{"compound": "Sn_Ti in a-Ti42C17N41", "system": "average over sites", "method": "RPBE on r2SCAN geometries", "remark": "not checked against measurements; a learned potential made the glass; some hops differ from the host atom's; sites were chosen for an easy hop of the host's atom", "solute–vacancy binding energy for an adjacent Ti vacancy (positive = attraction) [eV]": 0.44}
{"compound": "Ga_Ti in a-TiB2", "system": "average over sites", "method": "RPBE on r2SCAN geometries", "remark": "not checked against measurements; a learned potential made the glass; some hops differ from the host atom's; sites were chosen for an easy hop of the host's atom", "solute–vacancy binding energy for an adjacent Ti vacancy (positive = attraction) [eV]": 0.23}